First-principles data

| compound | space group | system | method | remark | theoretical bandgap energy [eV] |
|---|---|---|---|---|---|
| Zr₃S₂Se₄ | #164 | on the lattice of Pt3S2Se4 | TM | - | 0.0 |
| chalcopyrite magnesium germanium arsenide | - | - | SOGGA11-X | - | 3.1 |
| Ni₂RhAl | #123 | - | HSE06 | doubtful: it relaxed to a cell whose proportions differ from the given one's by over 8% | 0.0 |
| ordered AlP₀.₅Sb₀.₅ | #115 | -2% biaxial strain in the (110) plane | HSE06 | - | 1.1 |